First-principles data

[r²SCAN] beta-Ga2O3 (C2/m), Be on Ga's site next to C on O's site, charge +3, at a 6-fold site of Ga and a 4-fold site of O, C1 but nearly Cs symmetry, local vibrational mode: the 3rd highest of 3, mainly a stretch of O-Be: fraction of the mode's kinetic energy localized on the defect's Be atom = 0.63, fraction of the mode's kinetic energy on one O atom 1.56 Å from the defect Be atom = 0.28
[r2SCAN-D4//ωB97X-D3(BJ)] the gas-phase ion-pair formation e⁻ + RhCp(OH2) → Rh(OH2)⁺ + Cp⁻ + e⁻ (remark: not checked against measurements; a structure keeps a stray imaginary mode): thermochemical threshold at 0 K = 8.21 eV
[optB88-vdW//rev-vdW-DF2] atomic Mo adsorbed on Mo(110) precovered with 4.5 CN per nm², in-plane cell area 1.12 nm² (remark: the same calculation in rev-vdW-DF2 missed its lab check on clean surfaces): formation energy referenced to solid Mo = 0.43 eV, change in adsorbate binding energy from the clean surface (positive = weakened, negative = strengthened) = -0.60 eV
[HSE06 on r2SCAN geometries] low-density amorphous InGaZnO4 (5.24 g/cm³), O atom (neighbours Zn at 1.81 Å (which has 3 O), Ga at 1.84 Å (4 O), In at 2.07 Å (4 O); 2.31 Å from the defect) at an O vacancy (charge +2; the missing O was bonded to 2 In and 2 Zn; nearest metals In at 2.4 Å, Zn at 2.4 Å, Zn at 2.5 Å, In at 2.7 Å and Ga at 3.4 Å) (remark: such values missed their lab check; a learned potential made the glass): ¹⁷O QCC (C_Q) = 6.39 MHz, asymmetry parameter of the nuclear quadrupole interaction = 0.14
[r2SCAN-D4//ωB97X-D3(BJ)] gaseous W(CO)2(PH3)⁺, doublet, cation of: dicarbonyl(phosphine)tungsten (remark: a ground state's spin is unsure): Eel(quartet) − Eel(doublet) = 0.25 eV
[r2SCAN with semicore states] glassy In2O3, In atom (bonded to 5 O at 2.06 to 2.25 Å), pristine, quenched model 4 (remark: such values missed their lab check, which had only other elements; a learned potential made the glass): ¹¹⁵In NMR quadrupolar coupling parameter C_Q = 281 MHz
[RPBE on r2SCAN+rVV10 geometries] one Fe atom on free-standing monolayer 1T-PtS2 with two S vacancies, one in each face and as close as they can be (remark: not checked against measurements; the empty opening is metastable; leaving the opening costs more): ΔE‡ for passage through the sheet, relative to the landing site = 0.69 eV
[r2SCAN-D4/SMD//B3LYP-D4] the aqueous oxidation of the Si-Si bond of Si(OH)3-SiH2OH (a cluster model of silicon) by HO2⁻, 3 further explicit waters, etchant at 1 mol/L, multistep oxidation (remark: this method missed its lab check; rough, as its top isn't a saddle): ΔG‡ at 25 °C (maximum rise in G from the reactants or any prior minimum) = 30.1 kJ/mol, base-10 logarithm of the per-bond Eyring rate in s⁻¹ at 25 °C and an etchant concentration of 1 mol L⁻¹ = 7.5